First-principles data

Within DFT-r2SCAN, Ir1 Si1 Sr1 (Cmce, No. 64) is found to have a density of states at the Fermi energy including spin-orbit interaction of 0.29 per eV per atom. As4 Cu2 Pd2 Ti3 (Pm, No. 6) was studied in DFT-r2SCAN, where its magnetic moment per atom equals 0.00 μB/atom.